Simulation summary

crystal, symmetry, method, result
NiIrTeO6, P-31c, r2SCAN+U, mean on site force constant (Ni) 123 N/m; mean on site force constant (Ir) 674 N/m; mean on site force constant (Te) 534 N/m; mean on site force constant (O) 226 N/m
Li2BeH4, P2_1/c, r2SCAN meta-GGA, mean on site force constant (Li) 43 N/m; mean on site force constant (Be) 240 N/m; mean on site force constant (H) 83 N/m
S, P3_221, r2SCAN+rVV10, mean on site force constant (S) 150 N/m
CaY2O4, Fd-3m, r2SCAN meta-GGA, mean on site force constant (Ca) 130 N/m; mean on site force constant (Y) 253 N/m; mean on site force constant (O) 150 N/m
K2Ni3F8, C2/m, r2SCAN+U, mean on site force constant (K) 54 N/m; mean on site force constant (Ni) 235 N/m; mean on site force constant (F) 110 N/m
Ca2RhSnO6, P21/c, r2SCAN meta-GGA, mean on site force constant (Ca) 125 N/m; mean on site force constant (Rh) 513 N/m; mean on site force constant (Sn) 378 N/m; mean on site force constant (O) 183 N/m
Li2GeF6, P321, r2SCAN meta-GGA, mean on site force constant (Li) 48 N/m; mean on site force constant (Ge) 624 N/m; mean on site force constant (F) 161 N/m
Mn6OF11, C2, r2SCAN+U, mean on site force constant (Mn) 179 N/m; mean on site force constant (O) 122 N/m; mean on site force constant (F) 89 N/m
olivine LiFePO4, -, r2SCAN+U, mean on site force constant (Li) 48 N/m; mean on site force constant (Fe) 162 N/m; mean on site force constant (P) 1005 N/m; mean on site force constant (O) 329 N/m
Na2Co(SeO4)2·2H2O, P-1, r2SCAN+U, mean on site force constant (Na) 41 N/m; mean on site force constant (Co) 183 N/m; mean on site force constant (H) 252 N/m; mean on site force constant (Se) 941 N/m; mean on site force constant (O) 320 N/m
Yb2IrIn8, P4/mmm, r2SCAN meta-GGA, mean on site force constant (Yb) 89 N/m; mean on site force constant (Ir) 154 N/m; mean on site force constant (In) 80 N/m
RuIr3O8, Immm, r2SCAN meta-GGA, mean on site force constant (Ru) 523 N/m; mean on site force constant (Ir) 660 N/m; mean on site force constant (O) 305 N/m